Simulation summary

B3LYP-D4/C-PCM with no outer waters run on [Ni(C4H4O5)(H2O)5] dissolved in water, octahedral, triplet, ligand bound by 1 carboxyl O, protonated at alcohol O; ligand, in any protonation state: L-malate finished: r(Ni–O_carboxyl) = 2.038 angstrom, shortest Ni–Ow bond distance = 2.088 angstrom, longest Ni–water bond distance = 2.108 angstrom
B3LYP-D4/C-PCM with no outer waters run on [Ni(C4H5NO4)(H2O)3] dissolved in water, octahedral, triplet, ligand bound by 1 amine N and 2 carboxyl O; ligand, in any protonation state: iminodiacetate finished: r(Ni–O_carboxyl) = 2.044 angstrom, d(Ni–N_amine) = 2.091 angstrom, shortest Ni–Ow bond distance = 2.119 angstrom, longest Ni–water bond distance = 2.128 angstrom